[rev-vdW-DF2] Si in place of one Ti atom 1.0 Å below the Si-terminated C49-TiSi2(021) surface, axes a < c < b (remark: this method missed its lab check on pure metals; the real surface would probably be partly covered by its own adatoms): Si-for-Ti substitution energy vs. solid silicon and titanium = 2.72 eV
[rev-vdW-DF2] C in place of one Ru atom 0.8 Å below the stepped Ru(10-15) surface, C relaxes off the site (remark: this method missed its lab check on pure metals): substitution energy E_subst with CH4 gas minus 2 H2 as the C source and solid Ru as the Ru sink = 3.19 eV, E_segr from a like site at 3.9 Å depth to this site (negative if exothermic) = -1.09 eV
[rev-vdW-DF2] substitutional Ru at a site 1.2 Å below the Rh(110) surface (remark: this method missed its lab check on pure metals): Ru-for-Rh substitution energy vs. solid ruthenium and rhodium = 0.03 eV, E_segr from a like site at 5.2 Å depth to this site (negative if exothermic) = 0.00 eV